First-principles data

atomic O adsorbed on Ir(111) precovered with 6.8 CN per nm², 1.03 nm² cell by rev-vdW-DF2 (remark: the layer rearranges into a higher form than its reference, and a lower one may exist; the search may have missed a lower arrangement of the layer) => nearest surface Ir distance from adsorbate O 2.03 Å